First-principles data

We ran DFT-PBEsol on the (100) surface plane of Hf5C4N (C2/m, #12) (4.7 Å film) and found that its calculated band gap is 0.00 eV.

We ran DFT-HSE06 on the (001) surface plane of LaSbO4 (C2/c, #15) (8.2 Å film) and found that its electron affinity is 2.96 eV.

When the (100) surface plane of Zr2Co2Al (P4/mbm, #127) (3.4 Å film) is calculated with DFT-HSE06, the work function is 3.25 eV.

When a neutral Sr vacancy in a sheet of SrO4Cl2 (28-atom cell) is calculated with DFT (LDA), the work function is 4.87 eV.

When the (110) surface plane of Ga2PBi (I-42d, #122) (10.4 Å film) is calculated with HISS, the calculated band gap is 1.25 eV.

When the (11-20) surface plane of CdAl4As4Se (R3m, #160) (8.1 Å film) is calculated with N12-SX, the calculated band gap is 2.01 eV.

When ZrSn2PtSe8 (C2) is calculated with rVV10 (remark: without LO-TO splitting), the highest zone-center phonon is 220 cm-1.

When a neutral Nb-on-Hf antisite (site 1 of 2) in HfNbN2 (P-6m2, #187) (48-atom cell) is calculated with DFT-HSE06, the density of states within about 0.4 eV of the Fermi level is 0.214 states/eV per atom.

When Ba2SrMg (P4mm, #99) is calculated with MACE-MPA-0 (machine-learned potential), the shear modulus (Hill average) is 8.68 GPa, the Young's modulus (Hill average) is 21.37 GPa, the elastic constant C11 is 24.46 GPa, the elastic constant C12 is 7.13 GPa, the elastic constant C13 is 9.52 GPa and the elastic constant C33 is 18.36 GPa.

When a neutral Co vacancy in Co8NiB2Si4 (I-42m) (30-atom cell, from the pure elements) is calculated with MS0 (remark: doubtful: it includes the strain energy of another functional's geometry), the formation energy is 1.31 eV.

When W replacing Sn in A15 Nb3Sn (1 in 8) is calculated with DFT-HSE06 (remark: doubtful: it includes the strain energy of another functional's geometry), the substitution energy is 0.42 eV.

We ran DFT-PBEsol on a neutral As vacancy (next to 4 Al) in GaAl3N2As2 (P3m1) (32-atom cell, from the pure elements) and found that its formation energy is 1.62 eV.

We ran DFT-PBEsol on the (10-10) surface of Ti5Ru (P63/mmc) (14.1 Å film) and found that its calculated band gap is 0.00 eV.

When Cr replacing vanadium in Ta2V3Mo (R-3m, #166) (1 in 12) is calculated with r2SCAN+rVV10, the substitution energy is 0.27 eV.

We ran vdW-DF3-opt1 on a neutral Te vacancy (site 2 of 2) in Pb3SSeTe (P3m1) (36-atom cell, from the pure elements) (remark: doubtful: it includes the strain energy of another functional's geometry) and found that its formation energy is 2.16 eV.

When Mg replacing Au in NaAuO2 (Cmcm, #63) (1 in 8) is calculated with DD-RSH-CAM, the calculated widest gap near the Fermi level is 2.376 eV, the net spin moment of the cell is 1 μB and the largest spin moment on one atom is 0.439 μB.

We ran DFT-r2SCAN on a neutral Be-on-W antisite in Be12W (I4/mmm, #139) (52-atom cell, W-rich) and found that its formation energy is 2.70 eV.

When the (110) surface of Sr3Pd2As3 (Cmcm) (8.1 Å film) is calculated with MS1, the work function is 3.12 eV.

When Nb8CuNi3Al12 (R-3m, #166) is calculated with DFT-HSE06, the calculated band gap is 0.00 eV.

When the (10-10) surface plane of ScHf2Rh4Zn (R-3m, #166) (3.9 Å film) is calculated with HSE12s (remark: doubtful: it includes the strain energy of another functional's geometry), the surface energy is 2.03 J/m2.

When Cr on a lattice site (12-fold site) in A15 W (1 in 32) is calculated with DFT-r2SCAN, the lattice constant a is 5.040 Å, the mean distance from the doped site to its 12 nearest neighbours is 2.785 Å and the change in volume per atom is -0.860 %.

When the (010) surface plane of BeZnTe2 (Pna21, #33) (4.1 Å film) is calculated with rSCAN, the ionization potential is 6.06 eV.

We ran DFT-r2SCAN on a thin (10-11)-oriented layer of Fe4Ni (about 8 Å thick ({733} on the underlying cubic axes), with Mn for the outermost Fe) and found that its density of states within about 0.2 eV of the Fermi level is 0.701 states/eV per atom, its spin polarisation near the Fermi level is -56.46 % and its largest spin moment on one atom is 3.948 μB.

When MgZn5O6 (C2/m, #12) is calculated with DFT-HSE06, the calculated widest gap near the Fermi level is 3.121 eV and the calculated gap between filled and empty levels is 3.121 eV.

We ran Stillinger-Weber (force field) on Cd3STe2 (Imm2) and found that its volume is 30.7 Å³/atom.

We ran HISS on the (010) surface of Ba2ZnNAs (P21/m) (4.1 Å film) and found that its calculated smallest direct gap is 1.470 eV.

We ran DFT-r2SCAN on Au replacing Sc in Sc2C (P-3m1, #164) (1 in 18) and found that its lattice constant a is 3.310 Å, its lattice constant c is 5.572 Å, its mean distance from the doped site to its 3 nearest neighbours is 2.466 Å and its change in volume per atom is -2.337 %.

We ran DFT-HSE06 on the (001) surface plane of GdP5 (P21/m, #11) (5.2 Å film) (remark: doubtful: the k-mesh, or the interpolation on it, may be too coarse) and found that its magnetic moment is 1.17 μB/atom.

We ran DFT-HSE06 on Na2Pb2S3 (C2/m) and found that its formation energy is -0.82 eV/atom.

When the (010) surface plane of ZrMo2B4 (Immm, #71) (8.2 Å film) is calculated with r2SCAN+D3(BJ)-ATM, the surface energy is 3.82 J/m2.

When V2W2BC3 (Cm, #8) is calculated with DFT-r2SCAN, the density of states within about 0.4 eV of the Fermi level is 0.474 states/eV per atom.

When SrNiGe2 (Cmcm, #63) is calculated with N12 (remark: doubtful: it includes the strain energy of another functional's geometry), the formation energy is -0.51 eV/atom.